Calculated properties

formula & space group & method & shear modulus [GPa] & Young's modulus [GPa] \\
\hline
tetragonal In$_{2}$S$_{3}$ & I4$_{1}$md & r2SCAN+rVV10 & 12 & 30 \\